First-principles data

PdNiAgIn2 [P3m1] by vdW-DF3-opt1 => volume 17.9 Å³/atom
KLiCdS2 [P2/c] by MACE-MPA-0 (machine-learned potential) (remark: without LO-TO splitting) => highest phonon wavenumber at q = 0 (without LO–TO splitting) 625 1/cm